First-principles data

InGaZnO4 (amorphous, quench rate = 3 K/ps), Ga atom (neighbours O at 1.84, 1.87 and 1.89 Å; H at 1.52 Å; nearest metal Zn at 2.97 Å; 1.52 Å from the defect) at an O vacancy holding one H (charge -1; as H on metal; the missing O was bonded to 1 In, 1 Ga and 2 Zn; nearest metals Ga at 1.2 Å, Ga at 1.7 Å, Ga at 2.8 Å, Zn at 3.0 Å and In at 3.3 Å)
functional: LAK ΔSCF on r2SCAN geometries
remark: not checked against measurements; a learned potential made the glass; it may ionize in a larger cell; metals trap two of the electrons, and in HSE06 such forms are almost never as stable as charge +1; without the cell's charged background, about 0.2 eV higher per unit of positive charge
Ga 2p binding energy relative to the average for gallium in the defect-free film: 0.00 eV